DFT results

Calculations on CaRh2O4 [Pnma] with HSE06 yield a ΔH_f of -1.61 eV atom⁻¹. With r2SCAN+rVV10, we obtain for Ca₂I₂Te [No. 164] a ΔH_f of -1.88 eV atom⁻¹.